We ran r2SCAN on Th2Ru6C5 (space group P4/mbm) and found that its mean Bader basin volume (Th) is 18.9 Å³, its mean Bader basin volume (Ru) is 15.7 Å³ and its mean Bader basin volume (C) is 8.2 Å³.
When Mg8Pt2Cu (space group C2/m) is calculated with r2SCAN, the mean Bader basin volume (Mg) is 7.4 Å³, the mean Bader basin volume (Pt) is 49.8 Å³ and the mean Bader basin volume (Cu) is 44.7 Å³.
We ran r2SCAN on La2CoIr3Ge4 (space group P-4m2) and found that its mean Bader basin volume (La) is 20.3 Å³, its mean Bader basin volume (Co) is 14.3 Å³, its mean Bader basin volume (Ir) is 22.7 Å³ and its mean Bader basin volume (Ge) is 15.5 Å³.
When LaAg8Se6 (space group R-3) is calculated with r2SCAN, the mean Bader basin volume (Ag) is 19.7 Å³, the mean Bader basin volume (La) is 21.8 Å³ and the mean Bader basin volume (Se) is 30.7 Å³.
We ran r2SCAN+rVV10 on C2H10ClFeN6O3S2 (space group P-1) and found that its mean Bader basin volume (Cl) is 32.6 Å³.
We ran r2SCAN+rVV10 on C15H11NO2S (space group P-1) and found that its mean Bader basin volume (C) is 10.0 Å³, its mean Bader basin volume (H) is 6.6 Å³, its mean Bader basin volume (O) is 18.9 Å³, its mean Bader basin volume (N) is 11.3 Å³ and its mean Bader basin volume (S) is 24.1 Å³.
We ran r2SCAN on Mg4ZnGa2 (space group R-3m) and found that its mean Bader basin volume (Mg) is 7.5 Å³, its mean Bader basin volume (Zn) is 25.3 Å³ and its mean Bader basin volume (Ga) is 41.6 Å³.
When Hf4PtGa (space group P4/mcc) is calculated with r2SCAN, the mean Bader basin volume (Hf) is 18.3 Å³, the mean Bader basin volume (Pt) is 23.6 Å³ and the mean Bader basin volume (Ga) is 21.5 Å³.
When Cr(PO4)F (space group P-1) is calculated with r2SCAN+U, the mean Bader basin volume (Cr) is 6.7 Å³, the mean Bader basin volume (P) is 2.7 Å³, the mean Bader basin volume (O) is 14.7 Å³ and the mean Bader basin volume (F) is 12.7 Å³.
When Cu13Au2 (space group P-1) is calculated with r2SCAN, the mean Bader basin volume (Cu) is 11.5 Å³ and the mean Bader basin volume (Au) is 17.6 Å³.
We ran r2SCAN+rVV10 on Cs4Sn2Te7 (space group C2/c) and found that its mean Bader basin volume (Cs) is 41.5 Å³, its mean Bader basin volume (Sn) is 25.7 Å³ and its mean Bader basin volume (Te) is 52.6 Å³.
We ran r2SCAN on CuMg3O4 (space group Pm-3m) and found that its mean Bader basin volume (Cu) is 8.7 Å³, its mean Bader basin volume (Mg) is 4.4 Å³ and its mean Bader basin volume (O) is 13.0 Å³.
When Sr2Zn4Ga (space group P21/m) is calculated with r2SCAN, the mean Bader basin volume (Sr) is 20.0 Å³, the mean Bader basin volume (Zn) is 22.2 Å³ and the mean Bader basin volume (Ga) is 27.9 Å³.
We ran r2SCAN on ErGa3 (space group Pm-3m) and found that its mean Bader basin volume (Er) is 15.5 Å³ and its mean Bader basin volume (Ga) is 19.6 Å³.
When antimony trichloride difluoride (SbCl3F2) (space group I-4) is calculated with r2SCAN+rVV10, the mean Bader basin volume (Sb) is 10.8 Å³, the mean Bader basin volume (Cl) is 32.5 Å³ and the mean Bader basin volume (F) is 15.2 Å³.
When Ba4Bi3InO12 (space group Im-3m) is calculated with r2SCAN, the mean Bader basin volume (Ba) is 23.8 Å³, the mean Bader basin volume (Bi) is 13.2 Å³, the mean Bader basin volume (In) is 11.3 Å³ and the mean Bader basin volume (O) is 14.4 Å³.
When TlHg3As2Cl3 (space group Pbcm) is calculated with r2SCAN+rVV10, the mean Bader basin volume (Tl) is 29.4 Å³, the mean Bader basin volume (Hg) is 25.2 Å³, the mean Bader basin volume (As) is 22.8 Å³ and the mean Bader basin volume (Cl) is 28.4 Å³.
When Fe2NiRh9 (space group P4/mmm) is calculated with r2SCAN, the mean Bader basin volume (Fe) is 9.8 Å³, the mean Bader basin volume (Ni) is 10.3 Å³ and the mean Bader basin volume (Rh) is 14.5 Å³.
We ran r2SCAN+rVV10 on BaBi (space group C2/m) and found that its mean Bader basin volume (Ba) is 31.1 Å³ and its mean Bader basin volume (Bi) is 52.0 Å³.
When SrAl2Ge2 (space group P-3m1) is calculated with r2SCAN, the mean Bader basin volume (Sr) is 19.7 Å³, the mean Bader basin volume (Al) is 9.6 Å³ and the mean Bader basin volume (Ge) is 38.3 Å³.
We ran r2SCAN on NiIr3 (space group C2/m) and found that its mean Bader basin volume (Ni) is 9.8 Å³ and its mean Bader basin volume (Ir) is 14.7 Å³.
We ran r2SCAN on SrPd3Sb2 (space group C2/m) and found that its mean Bader basin volume (Sr) is 18.8 Å³, its mean Bader basin volume (Pd) is 20.7 Å³ and its mean Bader basin volume (Sb) is 24.3 Å³.
When KGa3 (space group I-4m2) is calculated with r2SCAN, the mean Bader basin volume (K) is 22.1 Å³ and the mean Bader basin volume (Ga) is 24.4 Å³.
We ran r2SCAN on Pd6Zn5As (space group Immm) and found that its mean Bader basin volume (Pd) is 16.6 Å³, its mean Bader basin volume (Zn) is 11.3 Å³ and its mean Bader basin volume (As) is 15.3 Å³.
We ran r2SCAN+rVV10 on C5H4ClN2O2Rh (space group P21/c) and found that its mean Bader basin volume (Rh) is 17.4 Å³, its mean Bader basin volume (C) is 10.8 Å³, its mean Bader basin volume (O) is 19.5 Å³, its mean Bader basin volume (N) is 11.5 Å³, its mean Bader basin volume (H) is 5.5 Å³ and its mean Bader basin volume (Cl) is 31.1 Å³.
When GaNH2 (space group P3m1) is calculated with r2SCAN+rVV10, the mean Bader basin volume (Ga) is 11.0 Å³, the mean Bader basin volume (N) is 14.6 Å³ and the mean Bader basin volume (H) is 7.5 Å³.
We ran r2SCAN on RhIrGa2 (space group P4/mmm) and found that its mean Bader basin volume (Rh) is 16.1 Å³, its mean Bader basin volume (Ir) is 18.1 Å³ and its mean Bader basin volume (Ga) is 10.3 Å³.
When Sr3CeTi4O12 (space group Pm) is calculated with r2SCAN+U, the mean Bader basin volume (Sr) is 15.5 Å³, the mean Bader basin volume (Ce) is 17.0 Å³, the mean Bader basin volume (Ti) is 6.8 Å³ and the mean Bader basin volume (O) is 12.4 Å³.
When NpSn2S4 (space group Cmmm) is calculated with r2SCAN+rVV10, the mean Bader basin volume (Np) is 19.2 Å³, the mean Bader basin volume (Sn) is 22.5 Å³ and the mean Bader basin volume (S) is 30.5 Å³.
We ran r2SCAN+rVV10 on Rb3IBrF (space group C2/m) and found that its mean Bader basin volume (Rb) is 28.8 Å³, its mean Bader basin volume (I) is 61.2 Å³, its mean Bader basin volume (Br) is 47.7 Å³ and its mean Bader basin volume (F) is 20.7 Å³.
We ran r2SCAN+U+rVV10 on Cs2VI5Cl (space group Cm) and found that its mean Bader basin volume (Cs) is 37.8 Å³, its mean Bader basin volume (V) is 10.8 Å³, its mean Bader basin volume (I) is 46.1 Å³ and its mean Bader basin volume (Cl) is 33.8 Å³.
We ran r2SCAN on Hf4SnSb7 (space group Pm) and found that its mean Bader basin volume (Hf) is 15.7 Å³, its mean Bader basin volume (Sn) is 24.0 Å³ and its mean Bader basin volume (Sb) is 28.3 Å³.